Simulation summary

At the HSE06 ΔSCF on r2SCAN+rVV10 geometries level, a surface O atom (bonded to 2 In, and to N of the adsorbate; 0.1 Å below the adsorbate-free surface's top heavy atom) beside reacted NF3 (split into NO (with O from the slab, on O) and 3 × F (on In)) on bare (111) surface of cubic bixbyite In₂O₃ (adsorbed at a surface density of 0.56 × 10¹⁴ per cm²) (remark: its lab check passed, but had no case like this; other products may be lower; less sure, as electrons probably drifted into a level that the hole pulls down) shows a binding energy Eb of the oxygen 1s level with respect to the vacuum level of the surface without adsorbates (calibrated to one measured line) of 537.33 eV and an O 1s relative binding energy (substrate line set to zero) of 2.43 eV.
According to PBEsol ΔSCF on r2SCAN+rVV10 geometries, a surface O atom (bonded to H and 2 Hf, and to Sn of the adsorbate; 0.3 Å above the adsorbate-free surface's top heavy atom) beside reacted Sn(NMe2)4 (turned into C8H25N4Sn (with H from the slab, on Hf and O)) on hydroxylated monoclinic HfO₂(001) surface (7.6 bridging OH/nm²) (adsorbed at a surface density of 0.95 × 10¹⁴ per cm²) (remark: its lab check passed, but had no case like this; other products may be lower) has a binding energy Eb of the oxygen 1s level with respect to the vacuum level of the surface without adsorbates (calibrated to one measured line) of 536.61 eV and an O 1s relative binding energy (substrate line set to zero) of 1.21 eV.
According to RPBE ΔSCF on r2SCAN+rVV10 geometries, an O atom (in OH; bonded to H, and to Pd of the surface; accepting an H bond from O) of reacted H2O2 (split into 2 × OH (on Pd)) on clean Pd(111) surface (adsorbed at a surface density of 0.95 × 10¹⁴ per cm²) (remark: other products may be lower) has an O 1s core-level binding energy relative to EF (calibrated against one experimental peak) of 529.55 eV.
At the r2SCAN ΔSCF on r2SCAN+rVV10 geometries level, a surface O atom (bonded to H and 2 Zn; accepting an H bond from O; 0.2 Å above the adsorbate-free surface's top heavy atom) beside intact adsorbed SiF4 on hydroxylated wurtzite ZnO(0001), with 5.6 bridging OH per nm² (coverage 0.92 per nm²) (remark: its lab check passed, but had no case like this; the slab has an unscreened polarization field; the slab's own field lowers the top's lines by roughly 0.2 eV against the substrate's; a bond of the surface opens) shows a binding energy Eb of the oxygen 1s level with respect to the vacuum level of the surface without adsorbates (calibrated to one measured line) of 534.67 eV, an O 1s relative binding energy (substrate line set to zero) of 1.39 eV and an initial-state part of BE(O 1s) − BE(substrate O 1s) of 0.30 eV.
At the r2SCAN ΔSCF on r2SCAN+rVV10 geometries level, a surface O atom (bonded to Si, and to Si of the adsorbate; 0.3 Å below the adsorbate-free surface's top heavy atom) beside the adsorbed product of the step O-Si(OEt)3* → O-SiH(OEt)2* + MeCH=O (earlier: Si(OEt)4 binds at O-H and loses OEt as EtOH) on SiO₂(101) (α-cristobalite, single SiOH: 4.9 nm⁻²) (adsorbed at a surface density of 0.61 × 10¹⁴ per cm²) (remark: its lab check passed, but had no case like this; the product may have lower forms) shows a binding energy Eb of the oxygen 1s level with respect to the vacuum level of the surface without adsorbates (calibrated to one measured line) of 538.16 eV, an O 1s relative binding energy (substrate line set to zero) of 0.18 eV, an initial-state part of BE(O 1s) − BE(substrate O 1s) of 0.20 eV and a final-state contribution to the O 1s core-level shift relative to the substrate peak of -0.02 eV.
At the r2SCAN ΔSCF on r2SCAN+rVV10 geometries level, a surface O atom (bonded to 2 H and 2 La; donating an H bond to F, donating an H bond to O; 0.1 Å above the adsorbate-free surface's top heavy atom) beside reacted HF (split into F (on La) and H (on O)) on hydroxylated hexagonal La2O3(0001), with 10.0 OH per nm² (coverage 0.83 per nm²) (remark: its lab check passed, but had no case like this; one of several forms of this termination; the surface is metastable, as it has a lower form; other products may be lower; a little less sure, as it converged slowly) shows a binding energy Eb of the oxygen 1s level with respect to the vacuum level of the surface without adsorbates (calibrated to one measured line) of 536.28 eV.
According to r2SCAN ΔSCF on r2SCAN+rVV10 geometries, a surface O atom (bonded to 2 Ti, and to Ta of the adsorbate; 0.1 Å above the adsorbate-free surface's top heavy atom) beside intact adsorbed TaCl5 on bare anatase TiO2(101) (coverage 0.86 per nm²) (remark: its lab check passed, but had no case like this) has a binding energy Eb of the oxygen 1s level with respect to the vacuum level of the surface without adsorbates (calibrated to one measured line) of 536.17 eV, an O 1s relative binding energy (substrate line set to zero) of 0.59 eV, an initial-state part of BE(O 1s) − BE(substrate O 1s) of 0.41 eV and a final-state contribution to the O 1s core-level shift relative to the substrate peak of 0.18 eV.
According to HSE06 ΔSCF on r2SCAN+rVV10 geometries, an O atom (bonded to C and Si; one of 3 alike) of intact adsorbed (3-aminopropyl)triethoxysilane on hydroxylated monoclinic ZrO₂(-111) surface (4.5 bridging OH/nm²) (adsorbed at a surface density of 0.75 × 10¹⁴ per cm²) (remark: its lab check passed, but had no case like this; a bond of the surface opens) has a binding energy Eb of the oxygen 1s level with respect to the vacuum level of the surface without adsorbates (calibrated to one measured line) of 537.61 eV and an O 1s relative binding energy (substrate line set to zero) of 2.98 eV.